First-principles data

Crystal, Space group, Case, Theory, Remark, Result
Zn₂NF, Pna2₁, -, r2SCAN, -, "rms displacement at 298 K (Zn, a) 0.116 Å; rms displacement at 298 K (Zn, b) 0.123 Å; rms displacement at 298 K (Zn, c) 0.113 Å; rms displacement at 298 K (N, a) 0.096 Å; rms displacement at 298 K (N, b) 0.115 Å; rms displacement at 298 K (N, c) 0.101 Å"
Ba₂TaO₄, C2/m, -, r²SCAN+rVV10, -, cohesive energy 6.51 eV/atom; states at Fermi level 0.11 per eV per atom; unenhanced Sommerfeld coefficient 1.82 mJ/(mol K²); density 5.79 g/cm³; formation energy with spin-orbit coupling -3.054 eV/atom
BaAu₂Al₂, I4/mmm, -, r2SCAN, -, field gradient Vzz (Au) 4.13 ×10²¹ V/m²; field gradient's asymmetry (Au) 0.00
PbO₂, C2/m, -, HSE06+SOC, -, undoped conductivity over relaxation time (600 K) 0.0079 ×10¹⁸ per Ω m s; undoped conductivity over relaxation time (900 K) 0.17 ×10¹⁸ per Ω m s
CaIr₄Ga₆, I4̄2m, -, r2SCAN, -, quadrupole coupling size (Ir) 489 MHz; highest NQR line (Ir) 245 MHz
W₂Co₉Ni, P4/mmm, -, r²SCAN+SOC, -, "orbital moments (spins along c, W) 0.019 μB; orbital moments (spins along a, W) 0.005 μB"
cubic aluminum arsenide (110) deposited on trigonal bismuth phosphate (101̄0), -, -, r²SCAN+rVV10, -, work of separation 0.94 J/m²; interface dipole -0.36 eV
La3PdPt2Pb3, P-62m, -, r2SCAN, -, field gradient Vzz (Pd) -0.30 ×10²¹ V/m²
film of indium on InGaAs₂ (001), -, -, r2SCAN, -, interface energy 0.37 J/m²
La₃CrWO₆S₃, P6₃/m, -, r²SCAN+SOC, -, magnetic anisotropy constant -0.037 MJ/m³; magnetic anisotropy energy -0.049 meV per magnetic atom
Hg2SnGeAs4, I-4, -, r²SCAN+rVV10, -, field gradient Vzz (Ge) 0.12 ×10²¹ V/m²; quadrupole coupling size (Ge) 0.583 MHz; highest NQR line (Ge) 0.097 MHz
Ta3Fe4Ga, R-3m, -, r²SCAN+SOC, -, magnetic anisotropy constant 2.03 MJ/m³; magnetic anisotropy energy 0.35 meV per magnetic atom
Ca₃Fe₂O₅Br₂, I4/mmm, -, r²SCAN+SOC, -, "orbital moments (spins along c, Fe) 0.016 μB; orbital moments (spins along [110], Fe) 0.017 μB"
Na₂Ni₂TiS₄, C2/m, -, r2SCAN, -, Curie temperature 202 K; Curie Weiss temperature 256 K; spin wave stiffness 356 meV Å²; exchange stiffness 1.6 pJ/m
UPt5, F-43m, -, r2SCAN, -, mean Bader basin volume (U) 17.9 Å³; mean Bader basin volume (Pt) 17.3 Å³
MnAl₃, Pnma, -, r2SCAN, -, magnetisation 0.54 T; spin polarisation at Fermi level 2 %
Sc3PtAu2, P4/mmm, 197Au Mössbauer spectrum, r2SCAN, -, quadrupole splitting (Au) 0.10 mm/s; field gradient Vzz (Au) 0.91 ×10²¹ V/m²; field gradient's asymmetry (Au) 0.00
CaV₀.₃₇₅Ti₀.₆₂₅O₃, Pnma, disordered solid solution, r²SCAN+U, -, mixing energy 2.6 meV/atom; interaction parameter 0.055 eV per shared site; net spin moment 0.00 μB/atom
CaIr(BO₃)₂, R3̄, -, r2SCAN, -, rms displacement along one axis at 0 K (Ca) 0.047 Å; rms displacement along one axis at 0 K (Ir) 0.026 Å; rms displacement along one axis at 0 K (B) 0.051 Å; rms displacement along one axis at 0 K (O) 0.055 Å
Li₂Mg₂IrAuIn₂, P4̄m2, -, r2SCAN, -, quadrupole coupling size (Ir) 10.4 MHz; highest NQR line (Ir) 5.18 MHz; field gradient Vzz (Au) 1.31 ×10²¹ V/m²; field gradient's asymmetry (Au) 0.00; quadrupole coupling size (Au) 17.3 MHz; highest NQR line (Au) 8.66 MHz
HgCdNiF₆, P3̄1c, -, r²SCAN+U, -, field gradient Vzz (Hg) 12.9 ×10²¹ V/m²; field gradient's asymmetry (Hg) 0.00; quadrupole coupling size (Hg) 121 MHz; highest NQR line (Hg) 60.4 MHz
2D heterostructure GeBi₂Te₄/In2Se3-tet, -, -, r²SCAN+rVV10 with HSE06 band edges, this method failed a lab check: barrier for holes, hole barrier from the lower sheet into the upper -0.187 eV
double perovskite Ba₂DySbO₆, -, "K at the Ba position (KBa), at the allowed chemical potentials that minimize its formation energy", r²SCAN with HSE06 band edges, further charges may be stable, formation energy with Fermi level in mid gap -0.93 eV
Au₂SnAs, R3̄m, 197Au Mössbauer parameters, r2SCAN, -, quadrupole splitting (Au) 0.08 mm/s; field gradient Vzz (Au) 0.73 ×10²¹ V/m²; field gradient's asymmetry (Au) 0.00